Calculated properties

Crystal & Symmetry & Case & Functional & Remark & Surface formation energy [J/m2] & measured \\
\hline
Li2PtSb & F-43m & (111) surface plane & r2SCAN+rVV10 & - & 0.76 & - \\
Cu2InSe2S & C2/m & (110) surface plane & r2SCAN & - & 0.29 & - \\
CuAlSnS4 & Imma & (011) surface plane & r2SCAN & may be polar & 0.55 & - \\
barium tetragermanate-type BaSi4O9 & P321 & (02-21) surface plane & r2SCAN & perhaps lowered by a distortion & 1.38 & - \\
Zr2CoP & P2_1/m & (10-1) surface plane & r2SCAN & - & 1.56 & - \\
HgZn3O4 & Pmn2_1 & (110) surface plane & r2SCAN & - & 0.87 & - \\
CuBe2GaS4 & I-42m & (110) surface & r2SCAN & - & 0.61 & - \\
D024 ZrPd3 & P6_3/mmc & (20-21) surface plane & r2SCAN & - & 1.99 & - \\
thallium & P6_3/mmc & (11-22) surface plane & r2SCAN+rVV10 & - & 0.54 & Tl (phase not stated): mean surface energy = 0.562 J/m² (545 K, in vacuum or argon) \\
Bi2Si2O7 & C2/m & (001) surface plane & r2SCAN & - & 0.53 & - \\
SrMg2Ga2N4 & P4/m & (120) surface plane & r2SCAN & may be polar & 1.41 & - \\
Ta4NiAl & P4/nbm & (332) surface, no spin & r2SCAN & - & 2.70 & - \\